GeBrI (P3m1), sheet, 3 layers by rev-vdW-DF2 -> mean distance to the closest neighbouring atom 2.899 Å, z_max − z_min of the atomic positions 16.62 Å, average layer-to-layer distance 6.618 Å
Al2PAs (R3m), (11-20) surface, 9.9 Å film by PBE0@PBE -> ionization energy 6.28 eV
bcc molybdenum by LAK -> average DOS within approximately ±0.4 eV of the Fermi level 0.562 states/eV per atom
AlSe (C2/m), sheet, 1 layer by r²SCAN+D3(BJ) -> energy of cleavage 0.22 J/m²